| crystal | space group | system | functional | remark | result |
|---|---|---|---|---|---|
| indium gallium aluminum antimonide (InGa2AlSb4) | P-42m | - | PET-MAD-S 1.6 (machine-learned potential) | - | shear modulus (Hill average) 24.67 GPa; Young's modulus (Hill average) 62.89 GPa; elastic constant C11 68.08 GPa; elastic constant C12 35.02 GPa; elastic constant C13 35.51 GPa; elastic constant C33 70.25 GPa |
| La2FeGe4 | Amm2 | - | PET-OMat-S (machine-learned potential) | - | shear modulus (Hill average) 41.14 GPa; Young's modulus (Hill average) 103.0 GPa; Poisson's ratio (Hill average) 0.252; longitudinal speed of sound in a polycrystal 4.295 km/s; transverse speed of sound in a polycrystal 2.474 km/s; elastic Debye temperature 291.8 K |
| AlNi2Cu5 | C2/m | - | MACE-MPA-0 (machine-learned potential) | - | shear modulus (Hill average) 52.03 GPa; Young's modulus (Hill average) 139.2 GPa; Poisson's ratio (Hill average) 0.338; longitudinal speed of sound in a polycrystal 5.116 km/s; transverse speed of sound in a polycrystal 2.533 km/s; elastic Debye temperature 371.5 K |
| lanthanum potassium fluoride (LaKF4) | P4/mmm | at the lattice parameters of LaAgF4 | PET-MAD-S 1.6 (machine-learned potential) | - | shear modulus (Hill average) 33.28 GPa; Young's modulus (Hill average) 87.67 GPa; elastic constant C11 153.1 GPa; elastic constant C12 55.47 GPa; elastic constant C13 53.75 GPa; elastic constant C33 101.8 GPa |
| lead indium tin oxide (PbIn2SnO6) | R-3 | - | r2SCAN meta-GGA | - | shear modulus (Hill average) 47.13 GPa; Young's modulus (Hill average) 122.1 GPa; elastic constant C11 231.4 GPa; elastic constant C12 88.47 GPa; elastic constant C13 47.61 GPa |
| AgAl3As2Se2 | P-4m2 | - | PET-OMat-S (machine-learned potential) | - | shear modulus (Hill average) 26.99 GPa; Young's modulus (Hill average) 70.00 GPa; elastic constant C11 103.6 GPa; elastic constant C12 23.53 GPa; elastic constant C13 44.53 GPa; elastic constant C33 84.54 GPa |
| TiSeHBr | R3m | on the lattice of HfSeHBr | r2SCAN+D3(BJ) | - | shear modulus (Hill average) 16.52 GPa; Young's modulus (Hill average) 40.36 GPa; elastic constant C11 91.90 GPa; elastic constant C12 41.82 GPa; elastic constant C13 -0.65 GPa |
| CsZn4P2As | P4/mmm | - | DFT (PBEsol) | - | shear modulus (Hill average) 25.62 GPa; Young's modulus (Hill average) 63.67 GPa; elastic constant C11 103.9 GPa; elastic constant C12 15.62 GPa; elastic constant C13 21.34 GPa; elastic constant C33 57.55 GPa |
| Pt-Mn compound Pt7Mn4 | P-1 | - | PET-OMat-S (machine-learned potential) | not the ground state | shear modulus (Hill average) 59.79 GPa; Young's modulus (Hill average) 158.7 GPa; Poisson's ratio (Hill average) 0.327; longitudinal speed of sound in a polycrystal 3.839 km/s; transverse speed of sound in a polycrystal 1.945 km/s; elastic Debye temperature 262.4 K |
| PtPdNi5 | Imm2 | - | PET-OMat-S (machine-learned potential) | - | shear modulus (Hill average) 73.01 GPa; Young's modulus (Hill average) 195.1 GPa; Poisson's ratio (Hill average) 0.336; longitudinal speed of sound in a polycrystal 5.066 km/s; transverse speed of sound in a polycrystal 2.519 km/s; elastic Debye temperature 364.9 K |
| strontium cadmium oxide (SrCd4O5) | C2/m | - | MACE-MPA-0 (machine-learned potential) | - | shear modulus (Hill average) 40.63 GPa; Young's modulus (Hill average) 108.1 GPa; Poisson's ratio (Hill average) 0.330; longitudinal speed of sound in a polycrystal 4.737 km/s; transverse speed of sound in a polycrystal 2.384 km/s; elastic Debye temperature 327.6 K |
| manganese iron silicide (Mn2FeSi) | P4/mmm | - | MACE-MPA-0 (machine-learned potential) | - | shear modulus (Hill average) 67.06 GPa; Young's modulus (Hill average) 172.6 GPa; elastic constant C11 182.2 GPa; elastic constant C12 87.58 GPa; elastic constant C13 127.9 GPa; elastic constant C33 169.6 GPa |
| MgHg3S2Se2 | R3m | at the lattice parameters of MgCd3S2Se2 | SevenNet-l3i5 (machine-learned potential) | - | shear modulus (Hill average) 13.46 GPa; Young's modulus (Hill average) 37.05 GPa; elastic constant C11 70.87 GPa; elastic constant C12 40.92 GPa; elastic constant C13 36.98 GPa; elastic constant C33 80.10 GPa |
| CdBe4S2Se3 | I-4m2 | - | PET-OMat-S (machine-learned potential) | - | shear modulus (Hill average) 40.93 GPa; Young's modulus (Hill average) 103.3 GPa; elastic constant C11 135.0 GPa; elastic constant C12 26.11 GPa; elastic constant C13 51.74 GPa; elastic constant C33 123.2 GPa |
| strontium rhodium nickel silicide (Sr2RhNiSi2) | P-4m2 | - | SevenNet-l3i5 (machine-learned potential) | - | shear modulus (Hill average) 16.30 GPa; Young's modulus (Hill average) 40.29 GPa; elastic constant C11 86.30 GPa; elastic constant C12 19.76 GPa; elastic constant C13 13.31 GPa; elastic constant C33 20.09 GPa |
| Ca-Zn-Al-Sn compound Ca2Zn4AlSn3 | C222 | - | PET-OMat-S (machine-learned potential) | - | shear modulus (Hill average) 19.28 GPa; Young's modulus (Hill average) 51.11 GPa; Poisson's ratio (Hill average) 0.326; longitudinal speed of sound in a polycrystal 3.756 km/s; transverse speed of sound in a polycrystal 1.911 km/s; elastic Debye temperature 224.8 K |
| iron cobalt nickel silicide (Fe2Co5Ni2Si) | P4/mmm | - | PET-OMat-S (machine-learned potential) | - | shear modulus (Hill average) 76.12 GPa; Young's modulus (Hill average) 201.4 GPa; elastic constant C11 302.7 GPa; elastic constant C12 96.00 GPa; elastic constant C13 167.9 GPa; elastic constant C33 238.2 GPa |
| Ga4SiC4 | P63mc | - | SevenNet-l3i5 (machine-learned potential) | - | shear modulus (Hill average) 86.16 GPa; Young's modulus (Hill average) 217.1 GPa; elastic constant C11 299.6 GPa; elastic constant C12 120.0 GPa; elastic constant C13 71.41 GPa; elastic constant C33 247.4 GPa |
| Mn-Fe-Pd-Ni compound Mn3FePd2Ni6 | Pmm2 | - | MACE-MPA-0 (machine-learned potential) | - | shear modulus (Hill average) 79.17 GPa; Young's modulus (Hill average) 204.5 GPa; Poisson's ratio (Hill average) 0.292; longitudinal speed of sound in a polycrystal 5.567 km/s; transverse speed of sound in a polycrystal 3.019 km/s; elastic Debye temperature 431.9 K |
| strontium lead telluride (Sr5PbTe6) | P-31m | - | r2SCAN meta-GGA | - | shear modulus (Hill average) 20.74 GPa; Young's modulus (Hill average) 52.08 GPa; elastic constant C11 56.43 GPa; elastic constant C12 25.15 GPa; elastic constant C13 21.47 GPa |
| scandium indium gallium oxide (Sc2InGaO6) | R3 | - | MACE-MPA-0 (machine-learned potential) | - | shear modulus (Hill average) 72.60 GPa; Young's modulus (Hill average) 190.2 GPa; elastic constant C11 281.7 GPa; elastic constant C12 138.5 GPa; elastic constant C13 104.0 GPa; elastic constant C33 249.8 GPa |
| silver tin indium telluride (AgSn2InTe4) | P2/m | - | PET-OMAD-S (machine-learned potential) | - | shear modulus (Hill average) 19.19 GPa; Young's modulus (Hill average) 51.09 GPa; Poisson's ratio (Hill average) 0.331; longitudinal speed of sound in a polycrystal 3.267 km/s; transverse speed of sound in a polycrystal 1.641 km/s; elastic Debye temperature 179.8 K |
| hafnium zirconium titanium nitride (HfZrTi2N4) | R3m | - | PET-OMat-S (machine-learned potential) | - | shear modulus (Hill average) 146.1 GPa; Young's modulus (Hill average) 367.6 GPa; elastic constant C11 437.4 GPa; elastic constant C12 148.4 GPa; elastic constant C13 173.0 GPa; elastic constant C33 414.4 GPa |
| Zn2CdTe3 | Cmc21 | - | Stillinger-Weber (force field) | - | shear modulus (Hill average) 20.18 GPa; Young's modulus (Hill average) 53.19 GPa; Poisson's ratio (Hill average) 0.318; longitudinal speed of sound in a polycrystal 3.626 km/s; transverse speed of sound in a polycrystal 1.874 km/s; elastic Debye temperature 200.7 K |
| Hf4ZrN4 | I4/m | - | PET-MAD-S 1.6 (machine-learned potential) | - | shear modulus (Hill average) 135.8 GPa; Young's modulus (Hill average) 335.0 GPa; elastic constant C11 415.2 GPa; elastic constant C12 114.4 GPa; elastic constant C13 88.37 GPa; elastic constant C33 474.8 GPa |
| Sr2TeI2 | R-3m | - | MACE-MPA-0+D3(BJ) (machine-learned potential) | - | shear modulus (Hill average) 9.80 GPa; Young's modulus (Hill average) 25.48 GPa; elastic constant C11 38.99 GPa; elastic constant C12 12.32 GPa; elastic constant C13 14.18 GPa; elastic constant C33 31.44 GPa |
| Sc-Pt-Cu compound Sc2PtCu2 | I4/mmm | - | PET-MAD-S 1.6 (machine-learned potential) | - | shear modulus (Hill average) 45.37 GPa; Young's modulus (Hill average) 120.1 GPa; elastic constant C11 143.3 GPa; elastic constant C12 104.1 GPa; elastic constant C13 87.43 GPa; elastic constant C33 176.7 GPa |
| V-Cu compound VCu5 | Cmmm | - | PET-OMat-S (machine-learned potential) | - | shear modulus (Hill average) 43.91 GPa; Young's modulus (Hill average) 118.8 GPa; Poisson's ratio (Hill average) 0.352; longitudinal speed of sound in a polycrystal 4.823 km/s; transverse speed of sound in a polycrystal 2.302 km/s; elastic Debye temperature 333.8 K |
| Ta5W4Mo | P4/mmm | - | PET-MAD-S 1.6 (machine-learned potential) | - | shear modulus (Hill average) 60.85 GPa; Young's modulus (Hill average) 164.5 GPa; elastic constant C11 260.0 GPa; elastic constant C12 147.5 GPa; elastic constant C13 147.2 GPa; elastic constant C33 260.1 GPa |
| potassium zirconium telluride (KZrTe2) | R3m | - | PET-OMat-S (machine-learned potential) | - | shear modulus (Hill average) 17.69 GPa; Young's modulus (Hill average) 44.95 GPa; elastic constant C11 53.62 GPa; elastic constant C12 19.26 GPa; elastic constant C13 22.84 GPa; elastic constant C33 57.43 GPa |
| lithium bismuth sulfide (LiBiS) | P21/m | - | DFT-LDA | - | shear modulus (Hill average) 13.83 GPa; Young's modulus (Hill average) 35.44 GPa; Poisson's ratio (Hill average) 0.282; longitudinal speed of sound in a polycrystal 2.775 km/s; transverse speed of sound in a polycrystal 1.530 km/s; elastic Debye temperature 177.9 K |
| V2CrRh5 | Cm | - | PET-OMat-S (machine-learned potential) | - | shear modulus (Hill average) 101.7 GPa; Young's modulus (Hill average) 261.6 GPa; highest zone-centre vibration of the computed cell 266.2 cm⁻¹; energy relative to the Amm2 order with 100% unlike pairs 31.23 meV/atom; Poisson's ratio (Hill average) 0.286; longitudinal speed of sound in a polycrystal 5.764 km/s |